Simulation summary

FrYPo2 [P63/mmc] by r2SCAN+rVV10 -> CBM effective mass 0.49 m₀
Pd2Sn4Sb [R-3m] by r²SCAN -> real part of the relative permittivity at 633 nm -18, imaginary permittivity ε″ at 633 nm 21
CaMgS2 [R-3m] by r²SCAN -> ∂E_g/∂p -36.1 meV/GPa, calculated bandgap volume deformation potential α_V 2.51 eV, calculated derivative of the smallest direct gap with respect to ln V 0.76 eV, bulk modulus of elasticity 69.6 GPa
BaMgCu2 [P63/mmc] by r²SCAN -> barium 5d density of states at the Fermi energy per eV per barium atom 0.92, copper 3d density of states at the Fermi energy per eV per copper atom 0.065
Y5Ir2Ag [I4/mcm] by r²SCAN -> ε″ (interband, 3 eV) 9.7, ε″ (interband, 5 eV) 5.1
HfMn4In [F-43m] by r²SCAN -> stiffness matrix element C11 133 GPa, stiffness matrix element C12 27.7 GPa, stiffness matrix element C44 76.7 GPa
Y2Au6In [P-3m1] by r²SCAN -> minimum gold–indium bond distance d_min 2.71 angstrom, minimum yttrium–gold bond distance d_min 3.09 angstrom
HoMg2Cu9 [P63/mmc] by r²SCAN (remark: metallic, and in good metals electrons carry most of the heat) -> Pugh ratio (K/G) 2.41, P-wave velocity V_P 4.80 km/s, S-wave velocity V_S 2.48 km/s, average sound speed v_avg 2.78 km/s, θ_Debye 342 K, glass limit of κ_lat 0.93 W m-1 K-1
GdPt [Pnma] by r²SCAN -> local magnetic moment on Gd 7.08 μ_B, local magnetic moment on Pt -0.05 μ_B
Ca2RuGaN [P4/mmm] by r²SCAN -> real part of the relative permittivity at 633 nm -11, imaginary permittivity ε″ at 633 nm 16
La6Ir2Te3Se [C2/m] by r2SCAN+rVV10 -> shear modulus μ 28.4 GPa, modulus of elasticity 74.2 GPa, negative ratio of transverse to axial strain 0.31, density 7.57 g/cm³, bulk modulus of elasticity 63.5 GPa, elastic anisotropy (universal index) 0.30
K7BaY2B15O30 [R32] by r²SCAN -> average K Bader charge 0.88 e, average Ba Bader charge 1.67 e, average Y Bader charge 2.34 e, average B Bader charge 2.41 e, average O Bader charge -1.62 e
BaB4O7 (barium tetraborate) [Pnma] by r²SCAN -> hole effective mass along b 2.0 m₀, c-axis hole mass m_h,c 6.6 m₀, a-axis hole effective mass 41 m₀
Sr(BrO3)2 [Cc] by r²SCAN -> mean atomic volume 16 A^3/atom
LaHfZrN3 [P21/m] by r²SCAN -> unscreened free-electron (Drude) plasma energy 2.30 eV, minimum unscreened plasma energy over polarizations 2.24 eV, lowest plasmon excitation energy 13.56 eV, solar-weighted absorptance of an optically thick sample 59 %, visible light transmittance of a 10 nm film 58 %, width of the energy range where the principal components of Re ε differ in sign 0.00 eV
Pd4AuTe8 [R-3m] by r2SCAN+rVV10 -> palladium 4d density of states at the Fermi energy per eV per palladium atom 0.27, gold 5d density of states at the Fermi energy per eV per gold atom 0.15, tellurium 5s density of states at the Fermi energy per eV per tellurium atom 0.019, tellurium 5p density of states at the Fermi energy per eV per tellurium atom 0.56